According to hybrid DFT (HSE06), CuAu-ordered InGaSb2 has a theoretical band gap of 0.3 eV. As measured, Ga0.5In0.5Sb (alloy, F-43m) has a band gap of 0.43 eV.
At the DFT (r2SCAN) level, InGa3N4 in Amm2 (+2% biaxial strain in the (001) plane) shows a volume of 13 Å³/atom.